DFT results

1. Si adatom on Si/Ti-terminated C54 TiSi2(100), ideal cut, with a the shortest axis and c the longest: r²SCAN + transition-state theory with r²SCAN vibrations (remark: this method missed its lab check on pure metals' adatoms; a lower path may exist; this ideal face wouldn't be stable in equilibrium; the path runs obliquely to this direction) log₁₀(D∥ / cm² s⁻¹) of the defect at 300 °C, parallel to [0-11] -12.8
2. trigonal Cu2Al3 in P-3m1, V_CuV_Al: PBEsol + transition-state theory with r²SCAN vibrations (remark: the same calculation in r2SCAN missed its lab check on diffusion in compounds; its lowest form is 2 × Cu vacancy plus Cu on Al's site; a lower path may exist) lg D of the migrating defect in the [001] direction (c axis), D in cm² s⁻¹, 300 °C -12.0
3. Nb vacancy on Al/Nb-terminated D022 Al3Nb(112), ideal, unreconstructed surface: PBEsol + transition-state theory with r²SCAN vibrations (remark: the same calculation in r2SCAN missed its lab check on pure metals' adatoms; a lower path may exist; uses lower magnetic states in which it wasn't relaxed; an unusually large prefactor, for which the harmonic approximation is untested) log₁₀(D∥ / cm² s⁻¹) of the defect at 300 °C, parallel to [11-1] -46.9, log10 of the surface diffusion coefficient for mass transport times layer thickness, δD_s in cm³/s, at 100 °C along [11-1] for the stoichiometric crystal -84.6, log10 of the surface diffusion coefficient for mass transport times layer thickness, δD_s in cm³/s, at 300 °C along [11-1] for the stoichiometric crystal -57.5, log10 of the surface diffusion coefficient for mass transport times layer thickness, δD_s in cm³/s, at 400 °C along [11-1] for the stoichiometric crystal -50.0
4. tetragonal Al4Ca in I4/mmm, point defect Ca(i): r²SCAN + transition-state theory with r²SCAN vibrations (remark: this method missed its lab check on diffusion in compounds; a lower path may exist) lg D of the migrating defect in the [001] direction (c axis), D in cm² s⁻¹, 300 °C -12.5
5. Lu adatom on Al/Lu-terminated C15 Al2Lu(110), ideal bulk truncation, energetically most favorable termination: RPBE + transition-state theory with r²SCAN vibrations (remark: the same calculation in r2SCAN missed its lab check on pure metals' adatoms; its lowest form is Lu on Al's site plus Al adatom; this ideal face wouldn't be stable in equilibrium) log₁₀(D∥ / cm² s⁻¹) of the defect at 300 °C, parallel to [-110] -15.9, log10 of the surface diffusion coefficient for mass transport times layer thickness, δD_s in cm³/s, at 100 °C along [-110] for the stoichiometric crystal -35.7, log10 of the surface diffusion coefficient for mass transport times layer thickness, δD_s in cm³/s, at 300 °C along [-110] for the stoichiometric crystal -26.5, log10 of the surface diffusion coefficient for mass transport times layer thickness, δD_s in cm³/s, at 400 °C along [-110] for the stoichiometric crystal -23.9
6. Au vacancy on Al/Au-terminated fluorite AuAl2(110), ideal, unreconstructed surface: r²SCAN + transition-state theory with r²SCAN vibrations (remark: this method missed its lab check on pure metals' adatoms; its lowest form is Al vacancy plus Al on Au's site; a lower path may exist; may depend on the cell's size; this ideal face wouldn't be stable in equilibrium) log10 of the single-defect diffusivity transverse to [-110] in cm² s⁻¹ at 300 °C -16.0, decimal logarithm of the thickness-weighted surface mass diffusivity δD in cm³/s at 100 °C, across [-110], in the stoichiometric crystal -47.3, decimal logarithm of the thickness-weighted surface mass diffusivity δD in cm³/s at 300 °C, across [-110], in the stoichiometric crystal -33.3, decimal logarithm of the thickness-weighted surface mass diffusivity δD in cm³/s at 400 °C, across [-110], in the stoichiometric crystal -29.4
7. Sc adatom on Al/Sc-terminated C15 Al2Sc(110), ideal bulk truncation, energetically most favorable termination: RPBE + transition-state theory with an assumed prefactor (remark: the same calculation in r2SCAN missed its lab check on pure metals' adatoms; its lowest form is Sc on Al's site plus Al adatom; no saddle was resolved above the path's highest minimum; the saddle point is unconfirmed; uses lower magnetic states in which it wasn't relaxed; this ideal face wouldn't be stable in equilibrium) log₁₀(D∥ / cm² s⁻¹) of the defect at 300 °C, parallel to [-110] -16.7, log10 of the surface diffusion coefficient for mass transport times layer thickness, δD_s in cm³/s, at 100 °C along [-110] for the stoichiometric crystal -39.4, log10 of the surface diffusion coefficient for mass transport times layer thickness, δD_s in cm³/s, at 300 °C along [-110] for the stoichiometric crystal -28.8, log10 of the surface diffusion coefficient for mass transport times layer thickness, δD_s in cm³/s, at 400 °C along [-110] for the stoichiometric crystal -25.8
8. Al vacancy on Al/Cu-terminated θ-CuAl2(101), surface reconstructed within the as-cleaved cell, lowest-energy structure found: r²SCAN + transition-state theory with r²SCAN vibrations (remark: this method missed its lab check on pure metals' adatoms; its lowest form is Al vacancy plus Al on Cu's site plus Cu on Al's site; this form of the face wouldn't be stable in equilibrium; the path runs obliquely to this direction) log₁₀(D∥ / cm² s⁻¹) of the defect at 300 °C, parallel to [-1-11] -8.6
9. hexagonal Al3Y in P63/mmc, point defect Al(i): PBEsol + transition-state theory with r²SCAN vibrations (remark: the same calculation in r2SCAN missed its lab check on diffusion in compounds) lg D of the migrating defect in the [001] direction (c axis), D in cm² s⁻¹, 300 °C -5.1
10. tetragonal Al3Ti in I4/mmm, point defect Al(i), D0_22 structure: RPBE + transition-state theory with r²SCAN vibrations (remark: the same calculation in r2SCAN missed its lab check on diffusion in compounds) log10 of the defect diffusivity in the basal plane in cm²/s at 300 °C -10.6
11. the Li vacancy on Al/Li-terminated L12 Al3Li(110), top atoms shifted to the lowest form found in the cut's own cell: RPBE + transition-state theory with r²SCAN vibrations (remark: the same calculation in r2SCAN missed its lab check on pure metals' adatoms; this form of the face wouldn't be stable in equilibrium) log₁₀(D∥ / cm² s⁻¹) of the defect at 300 °C, parallel to [001] -5.0, log10 of the surface diffusion coefficient for mass transport times layer thickness, δD_s in cm³/s, at 100 °C along [001] for the stoichiometric crystal -20.8, log10 of the surface diffusion coefficient for mass transport times layer thickness, δD_s in cm³/s, at 300 °C along [001] for the stoichiometric crystal -16.9, log10 of the surface diffusion coefficient for mass transport times layer thickness, δD_s in cm³/s, at 400 °C along [001] for the stoichiometric crystal -15.8
12. the Al adatom on Al-terminated CsCl-type RuAl(100), ideal cut, lowest-energy termination: PBEsol + transition-state theory with r²SCAN vibrations (remark: the same calculation in r2SCAN missed its lab check on pure metals' adatoms; uses lower magnetic states in which it wasn't relaxed) log10 of the defect diffusivity in cm²/s at 300 °C -6.7, log10 of the surface mass-transport diffusivity δD (cm³/s) at 100 °C, stoichiometric crystal -42.0, log10 of the surface mass-transport diffusivity δD (cm³/s) at 300 °C, stoichiometric crystal -30.4, log10 of the surface mass-transport diffusivity δD (cm³/s) at 400 °C, stoichiometric crystal -27.2
13. adatom of aluminum on the Al-terminated (210) facet of RhAl in the CsCl structure, ideal bulk truncation, energetically most favorable termination: PBEsol + transition-state theory with r²SCAN vibrations (remark: the same calculation in r2SCAN missed its lab check on pure metals' adatoms) log₁₀(D∥ / cm² s⁻¹) of the defect at 300 °C, parallel to [001] -4.6, log10 of the surface diffusion coefficient for mass transport times layer thickness, δD_s in cm³/s, at 100 °C along [001] for the stoichiometric crystal -31.0, log10 of the surface diffusion coefficient for mass transport times layer thickness, δD_s in cm³/s, at 300 °C along [001] for the stoichiometric crystal -23.7, log10 of the surface diffusion coefficient for mass transport times layer thickness, δD_s in cm³/s, at 400 °C along [001] for the stoichiometric crystal -21.7
14. the Al vacancy on Al-terminated L12 Al3Zr(110), ideal cut, lowest-energy termination: PBEsol + transition-state theory with r²SCAN vibrations (remark: the same calculation in r2SCAN missed its lab check on pure metals' adatoms) log10 of the single-defect diffusivity transverse to [001] in cm² s⁻¹ at 300 °C -10.3, decimal logarithm of the thickness-weighted surface mass diffusivity δD in cm³/s at 100 °C, across [001], in the stoichiometric crystal -28.4, decimal logarithm of the thickness-weighted surface mass diffusivity δD in cm³/s at 300 °C, across [001], in the stoichiometric crystal -22.1, decimal logarithm of the thickness-weighted surface mass diffusivity δD in cm³/s at 400 °C, across [001], in the stoichiometric crystal -20.3
15. Si adatom on the Si-terminated (10-10) surface of C40 NbSi2, surface reconstructed within the as-cleaved cell, lowest-energy structure found: r²SCAN + transition-state theory with r²SCAN vibrations (remark: this method missed its lab check on pure metals' adatoms) log₁₀(D∥ / cm² s⁻¹) of the defect at 300 °C, parallel to [010] -10.3, log10 of the surface diffusion coefficient for mass transport times layer thickness, δD_s in cm³/s, at 100 °C along [010] for the stoichiometric crystal -24.8, log10 of the surface diffusion coefficient for mass transport times layer thickness, δD_s in cm³/s, at 300 °C along [010] for the stoichiometric crystal -19.2, log10 of the surface diffusion coefficient for mass transport times layer thickness, δD_s in cm³/s, at 400 °C along [010] for the stoichiometric crystal -17.7
16. silicon adatom on the mixed nickel–silicon termination of MnP-type NiSi(010), ideal, unreconstructed surface: r²SCAN + transition-state theory with r²SCAN vibrations (remark: this method missed its lab check on pure metals' adatoms; its lowest form is Si on Ni's site plus Ni adatom; this ideal face wouldn't be stable in equilibrium) log₁₀(D∥ / cm² s⁻¹) of the defect at 300 °C, parallel to [100] -8.0
17. the Ru vacancy on Si-terminated CsCl-type RuSi(210), ideal cut, lowest-energy termination: RPBE + transition-state theory with r²SCAN vibrations (remark: the same calculation in r2SCAN missed its lab check on pure metals' adatoms; this ideal face wouldn't be stable in equilibrium) log₁₀(D∥ / cm² s⁻¹) of the defect at 300 °C, parallel to [001] -9.5
18. Si vacancy on Rh-terminated Pnma Rh2Si(100), ideal bulk truncation, energetically most favorable termination: RPBE + transition-state theory with r²SCAN vibrations (remark: the same calculation in r2SCAN missed its lab check on pure metals' adatoms) log₁₀(D∥ / cm² s⁻¹) of the defect at 300 °C, parallel to [010] -14.8, log10 of the surface diffusion coefficient for mass transport times layer thickness, δD_s in cm³/s, at 100 °C along [010] for the stoichiometric crystal -37.6, log10 of the surface diffusion coefficient for mass transport times layer thickness, δD_s in cm³/s, at 300 °C along [010] for the stoichiometric crystal -28.1, log10 of the surface diffusion coefficient for mass transport times layer thickness, δD_s in cm³/s, at 400 °C along [010] for the stoichiometric crystal -25.5
19. cubic NiSi2 in Fm-3m, point defect v(Ni): RPBE + transition-state theory with r²SCAN vibrations (remark: the same calculation in r2SCAN missed its lab check on diffusion in compounds) log10 of the defect diffusion coefficient in cm²/s at 300 °C -17.0
20. hexagonal Pd2Si in P-62m, point defect v(Si): PBEsol + transition-state theory with r²SCAN vibrations (remark: the same calculation in r2SCAN missed its lab check on diffusion in compounds; the barrier is too low for transition-state theory; the vibrations may not be converged with the k-points; the crystal distorts easily, so it may depend on the cell; may be far off, as the crystal is nearly unstable) lg D of the migrating defect in the [001] direction (c axis), D in cm² s⁻¹, 300 °C -3.4
21. the Ru adatom on Ru/Si-terminated Pnma Ru2Si(010), ideal cut: r²SCAN + transition-state theory with r²SCAN vibrations (remark: this method missed its lab check on pure metals' adatoms; its lowest form is Ru on Si's site plus Si adatom; may include the magnetism of the slab's underside; uses lower magnetic states in which it wasn't relaxed; this ideal face wouldn't be stable in equilibrium) log₁₀(D∥ / cm² s⁻¹) of the defect at 300 °C, parallel to [100] -8.2, log10 of the surface diffusion coefficient for mass transport times layer thickness, δD_s in cm³/s, at 100 °C along [100] for the stoichiometric crystal -36.4, log10 of the surface diffusion coefficient for mass transport times layer thickness, δD_s in cm³/s, at 300 °C along [100] for the stoichiometric crystal -27.3, log10 of the surface diffusion coefficient for mass transport times layer thickness, δD_s in cm³/s, at 400 °C along [100] for the stoichiometric crystal -24.8
22. hexagonal Zr4Al3 in P6/mmm, point defect v(Zr): PBEsol + transition-state theory with r²SCAN vibrations (remark: the same calculation in r2SCAN missed its lab check on diffusion in compounds) lg D of the migrating defect in the [001] direction (c axis), D in cm² s⁻¹, 300 °C -5.0
23. Al2Y in Fd-3m, interstitial Al: PBEsol + transition-state theory with r²SCAN vibrations (remark: the same calculation in r2SCAN missed its lab check on diffusion in compounds) log10 of the defect diffusion coefficient in cm²/s at 300 °C -4.7
24. the Mo adatom on Mo/Si-terminated A15 Mo3Si(211), ideal cut, lowest-energy termination: r²SCAN + transition-state theory with r²SCAN vibrations (remark: this method missed its lab check on pure metals' adatoms; this ideal face wouldn't be stable in equilibrium) log10 of the single-defect diffusivity transverse to [01-1] in cm² s⁻¹ at 300 °C -14.7, decimal logarithm of the thickness-weighted surface mass diffusivity δD in cm³/s at 100 °C, across [01-1], in the stoichiometric crystal -41.3, decimal logarithm of the thickness-weighted surface mass diffusivity δD in cm³/s at 300 °C, across [01-1], in the stoichiometric crystal -30.4, decimal logarithm of the thickness-weighted surface mass diffusivity δD in cm³/s at 400 °C, across [01-1], in the stoichiometric crystal -27.3
25. CaSi in Cmcm, Ca-Si divacancy: PBEsol + transition-state theory with r²SCAN vibrations (remark: the same calculation in r2SCAN missed its lab check on diffusion in compounds; a lower path may exist) log10 of the defect diffusion coefficient along the b axis in cm²/s at 300 °C -20.2
26. the Si vacancy on Si/Zr-terminated C49 ZrSi2(001), ideal cut: r²SCAN + transition-state theory with r²SCAN vibrations (remark: this method missed its lab check on pure metals' adatoms; a lower path may exist; this ideal face wouldn't be stable in equilibrium) log10 of the single-defect diffusivity transverse to [100] in cm² s⁻¹ at 300 °C -22.8, decimal logarithm of the thickness-weighted surface mass diffusivity δD in cm³/s at 100 °C, across [100], in the stoichiometric crystal -54.8, decimal logarithm of the thickness-weighted surface mass diffusivity δD in cm³/s at 300 °C, across [100], in the stoichiometric crystal -38.7, decimal logarithm of the thickness-weighted surface mass diffusivity δD in cm³/s at 400 °C, across [100], in the stoichiometric crystal -34.2
27. surface Pt vacancy on Pt-terminated Pt2Si(101) (I4/mmm phase), ideal bulk truncation, energetically most favorable termination: r²SCAN + transition-state theory with r²SCAN vibrations (remark: this method missed its lab check on pure metals' adatoms; this ideal face wouldn't be stable in equilibrium) log₁₀(D∥ / cm² s⁻¹) of the defect at 300 °C, parallel to [010] -10.1
28. Al atom adsorbed on the mixed Al–Ni termination of CsCl-type NiAl(110), ideal, unreconstructed surface: r²SCAN + transition-state theory with r²SCAN vibrations (remark: this method missed its lab check on pure metals' adatoms) log10 of the single-defect diffusivity transverse to [001] in cm² s⁻¹ at 300 °C -7.6, decimal logarithm of the thickness-weighted surface mass diffusivity δD in cm³/s at 100 °C, across [001], in the stoichiometric crystal -34.4, decimal logarithm of the thickness-weighted surface mass diffusivity δD in cm³/s at 300 °C, across [001], in the stoichiometric crystal -25.7, decimal logarithm of the thickness-weighted surface mass diffusivity δD in cm³/s at 400 °C, across [001], in the stoichiometric crystal -23.3
29. tetragonal Al3V in I4/mmm, interstitial vanadium, D0_22 structure: PBEsol + transition-state theory with r²SCAN vibrations (remark: the same calculation in r2SCAN missed its lab check on diffusion in compounds; a lower path may exist) log10 of the defect diffusivity in the basal plane in cm²/s at 300 °C -10.4
30. Si adatom on the Si-terminated (10-11) surface of C40 TaSi2, surface reconstructed within the as-cleaved cell, lowest-energy structure found: r²SCAN + transition-state theory with r²SCAN vibrations (remark: this method missed its lab check on pure metals' adatoms) log10 of the single-defect diffusivity transverse to [010] in cm² s⁻¹ at 300 °C -7.0, decimal logarithm of the thickness-weighted surface mass diffusivity δD in cm³/s at 100 °C, across [010], in the stoichiometric crystal -20.5, decimal logarithm of the thickness-weighted surface mass diffusivity δD in cm³/s at 300 °C, across [010], in the stoichiometric crystal -17.0, decimal logarithm of the thickness-weighted surface mass diffusivity δD in cm³/s at 400 °C, across [010], in the stoichiometric crystal -16.0
31. Si vacancy on the Hf/Si-terminated (110) surface of FeB-type HfSi, ideal, unreconstructed surface: RPBE + transition-state theory with r²SCAN vibrations (remark: the same calculation in r2SCAN missed its lab check on pure metals' adatoms; a lower path may exist; uses lower magnetic states in which it wasn't relaxed; another, rearranged cut of this plane is lower; this ideal face wouldn't be stable in equilibrium) log₁₀(D∥ / cm² s⁻¹) of the defect at 300 °C, parallel to [001] -20.9, log10 of the surface diffusion coefficient for mass transport times layer thickness, δD_s in cm³/s, at 100 °C along [001] for the stoichiometric crystal -67.5, log10 of the surface diffusion coefficient for mass transport times layer thickness, δD_s in cm³/s, at 300 °C along [001] for the stoichiometric crystal -46.8, log10 of the surface diffusion coefficient for mass transport times layer thickness, δD_s in cm³/s, at 400 °C along [001] for the stoichiometric crystal -41.1
32. Os vacancy on the Os/Si-terminated (110) surface of CsCl-type OsSi, ideal, unreconstructed surface: RPBE + transition-state theory with r²SCAN vibrations (remark: the same calculation in r2SCAN missed its lab check on pure metals' adatoms; this ideal face wouldn't be stable in equilibrium) log₁₀(D∥ / cm² s⁻¹) of the defect at 300 °C, parallel to [001] -20.2